Calculated properties

| Compound | Space group | Theory | Remark | Result |
|---|---|---|---|---|
| triclinic GaNa6P3 | P-1 | DFT-r2SCAN | - | calculated least direct gap 1.59 eV |
| K6CaI8 | Fm-3m | DFT-HSE06 | - | calculated least direct gap 5.13 eV; calculated band gap with spin-orbit coupling 4.79 eV; calculated least direct gap with spin-orbit coupling 4.79 eV |
| monoclinic CrH2O10P3 | P21/c | DFT-HSE06 | - | calculated least direct gap 5.24 eV |
| monoclinic NbO5Ta | Cc | DFT-HSE06 | - | calculated least direct gap 4.31 eV; calculated band gap with spin-orbit coupling 4.31 eV; calculated least direct gap with spin-orbit coupling 4.31 eV |
| Ag2Te2O7 | Imma | DFT-HSE06 | - | calculated least direct gap 0.70 eV; calculated band gap with spin-orbit coupling 0.65 eV; calculated least direct gap with spin-orbit coupling 0.65 eV |
| BaSr2MgSe4 | Cmcm | DFT-HSE06 | - | calculated least direct gap 3.02 eV; calculated band gap with spin-orbit coupling 2.73 eV |
| monoclinic Ge2MgO5 | C2/c | DFT-HSE06 | - | calculated least direct gap 4.43 eV; calculated band gap with spin-orbit coupling 4.43 eV |
| YMnW2O8 | P-1 | DFT-HSE06 | - | calculated least direct gap 0.94 eV |
| K2CdPu3O12 | P2/c | DFT-r2SCAN | - | calculated least direct gap 1.23 eV; calculated band gap with spin-orbit coupling 0.91 eV |
| trigonal Cl6CsGeSc | P312 | DFT-HSE06 | - | calculated least direct gap 4.37 eV; calculated band gap with spin-orbit coupling 4.35 eV |
| orthorhombic AgAuO4Pd | Imma | DFT-HSE06 | - | calculated least direct gap 1.29 eV; calculated band gap with spin-orbit coupling 1.15 eV; calculated least direct gap with spin-orbit coupling 1.33 eV |
| CsPrSiO4 | P21/m | DFT-r2SCAN | 4f levels left out | calculated least direct gap 5.35 eV |